Simulation summary

LDA gives Ag(Ca) in calcium thiosilicate [Fddd] (site fraction 1/8) a computed maximum gap around the Fermi energy of 2.031 eV and a computed highest occupied to lowest unoccupied eigenvalue gap of 0.138 eV.
PBEsol predicts that B₂MnO₆Ti [R3̄] has a computed maximum gap around the Fermi energy of 0.900 eV and a computed highest occupied to lowest unoccupied eigenvalue gap of 0.900 eV.
HSE06 gives neutral V(O) (next to 1 Pb, 1 Ti and 1 Zr) in PZT 50/50 [Cm] (supercell of 40 atoms) a computed maximum gap around the Fermi energy of 1.844 eV and a computed highest occupied to lowest unoccupied eigenvalue gap of 1.844 eV.
evGW0@r²SCAN gives O₄PtSn [I4₁md] a computed maximum gap around the Fermi energy of 2.785 eV and a computed highest occupied to lowest unoccupied eigenvalue gap of 2.785 eV.
HSE06+D3(BJ) predicts that neutral V(H) (site 3 of 4) in AgCN₄H₄ [P1̄] (supercell of 40 atoms) has a computed maximum gap around the Fermi energy of 2.905 eV, a computed highest occupied to lowest unoccupied eigenvalue gap of 2.905 eV and a M_tot per cell of 1 μ_B.
HSE06 predicts that Cu₂O₄SiZn [C2/m] has a computed maximum gap around the Fermi energy of 2.668 eV and a computed highest occupied to lowest unoccupied eigenvalue gap of 2.668 eV.
HLE16 gives Co substituting for Zn in ZnWO4 [P2/c] (1 in 8) a computed maximum gap around the Fermi energy of 0.957 eV and a computed highest occupied to lowest unoccupied eigenvalue gap of 0.957 eV.
HSE06 gives Ge(Ga) in Al₂GaN₄Sc [Cmmm] (site fraction 1/4) a computed maximum gap around the Fermi energy of 2.929 eV and a computed highest occupied to lowest unoccupied eigenvalue gap of 0.000 eV.